* SrIn4AgPd2 (Immm): HISS theoretical energy gap 0.00 eV
* ScSnSbTe4 (#160), +2% strain along the [0001] axis, no transverse cell relaxation: HSEsol theoretical lowest direct band-gap energy E_dir 0.744 eV
* TiNb3CN3 (#221): r²SCAN mean atomic volume 10.6 Å³ per atom
* BiSI (#12): r²SCAN+D3(BJ) lowest optical phonon frequency at Γ (imaginary shown as negative) 41.71 1/cm
* Mg2GeS4 (#227): GGA-PBEsol (remark: without LO-TO splitting) highest-frequency Γ mode without LO–TO splitting 386 1/cm
* Rb2AcYS4 (P2/m): GGA-PBEsol hole effective mass mh* harmonically averaged over directions 0.640 m₀, Hill shear modulus 24.08 GPa, Hill Young's modulus EH 60.51 GPa, Voigt-Reuss-Hill Poisson ratio ν_VRH 0.256, longitudinal acoustic velocity (polycrystalline average) 4.098 km s⁻¹
* InGaAl3Sb5 (#44): HSE06 theoretical lowest direct band-gap energy E_dir 1.292 eV, hole effective mass mh* harmonically averaged over directions 0.164 m₀, Hill shear modulus 31.01 GPa, Hill Young's modulus EH 77.87 GPa, Voigt-Reuss-Hill Poisson ratio ν_VRH 0.256, hardness (Vickers, empirical estimate) 4.682 GPa
* ScO2 (#12), ε_[100] = +1.5%, uniaxial: HSE06+BSE binding energy Eb of the lowest-energy direct exciton 0.748 eV, E_opt (first bright exciton) 4.612 eV, BSE refractive index at 589 nm 2.172